1. monoclinic Cs2AuTaS4 (C2, monoclinic): r2SCAN+rVV10 atomic volume 31.5 Å3/atom